First-principles data

According to r2SCAN, the recoil ejection of F from the surface of AlN(0001), with NH2 on three in four of the top Al atoms and NH3 on the rest, then modified (NH2 replaced by F: 1.0 per nm²) (kick along the outward normal to the F atom, which has 1 F-Al bond to the surface and lies 0.80 Å below the highest atom, 1.00 nm² cell at 0 K) has a pre-recoil F–Al bond distance between the kicked species and the surface of 1.73 Å, a net Bader charge of the kicked fluorine atom prior to recoil of -0.88 e and an avg. Bader charge (bonded Al neighbors, pre-kick) of 2.42 e.